Calculated properties

| Compound | Symmetry | System | Functional | Result |
|---|---|---|---|---|
| monoclinic nickel(II) metavanadate | C2/c | neutral vanadium vacancy, 36-atom cell, chemical potentials of the pure elements | r2SCAN meta-GGA | E_form 13.57 eV |
| La2AgGa10 | C2/m | - | DFT-LDA | density of states N(E) averaged over approximately E_F ± 0.4 eV 0.301 states/eV per atom |